Task: estimate the r2SCAN+rVV10 result for the reaction OH* + OctSH → C8H17S* + H2O (OctSH = 1-octanethiol) on amorphous HfO2 with 6.7 OH per nm² (2.39 nm² cell) (remark: one patch of a glass that a learned potential made).
Answer: d(Hf–S) of the new bond in the product 2.54 angstrom